Simulation summary

gaseous W(C6H6)2, from the crystal with space group Pa-3, 4 formula units per primitive cell, hypothetical packing copied from the Cr analogue
functional: r2SCAN on geometries relaxed in each spin
energy of the S = 1 state relative to the S = 0 state: 129 kJ/mol

gaseous Ti(C5H4Me)2Cl2, from the crystal with space group Pnma, 4 formula units per primitive cell, hypothetical packing copied from the Hf analogue
functional: r2SCAN on an unrelaxed geometry taken from a crystal
energy of the S = 1 state relative to the S = 0 state: 188 kJ/mol

gaseous Ti(C12H20N)(C7H7) (C12H20N has SMILES CC(C)(C)c1ccc(C(C)(C)C)[n-]1, C7H7 has SMILES C1=CC=C[CH-]C=C1), from the crystal with space group P21/c, 4 formula units per primitive cell, hypothetical packing copied from the Zr analogue
functional: r2SCAN on geometries relaxed in each spin
energy of the S = 1 state relative to the S = 0 state: 99 kJ/mol

gaseous Ni(C6H14NO)2 (C6H14NO has SMILES CN(C)C(C)(C)C[O-]), from the crystal with space group Pbca, 4 formula units per primitive cell
functional: r2SCAN on an unrelaxed geometry taken from a crystal
energy of the S = 1 state relative to the S = 0 state: 47 kJ/mol

gaseous Ni(S2CNEt2)2, from the crystal with space group P21/c, 2 formula units per primitive cell
functional: r2SCAN on an unrelaxed geometry taken from a crystal
energy of the S = 1 state relative to the S = 0 state: 99 kJ/mol

gaseous Co(C15H27Si)(C6H10) (C15H27Si has SMILES Cc1c(C)c([Si](C)(C)C(C)(C)C)[c-](C)c1C, C6H10 has SMILES C=C(C)C(=C)C), from the crystal with space group P-1, 2 formula units per primitive cell, hypothetical packing copied from the Rh analogue
functional: r2SCAN on geometries relaxed in each spin
energy of the S = 1 state relative to the S = 0 state: 100 kJ/mol

gaseous Ti(C14H16Ge) (C14H16Ge has SMILES [CH3][Ge]([CH3])([C]1=CC=CC=C[CH-]1)[c-]1cccc1), from the crystal with space group Pnma, 4 formula units per primitive cell
functional: r2SCAN on an unrelaxed geometry taken from a crystal
energy of the S = 1 state relative to the S = 0 state: 131 kJ/mol

gaseous Ti(C10H21N3)(C5H5)2 (C10H21N3 has SMILES CC(C)N=C([N-]C(C)C)[N-]C(C)C), from the crystal with space group P21/c, 4 formula units per primitive cell
functional: r2SCAN on an unrelaxed geometry taken from a crystal
remark: the crystal's bond lengths may be wrong, to judge by measurements
energy of the S = 1 state relative to the S = 0 state: 1.0 kJ/mol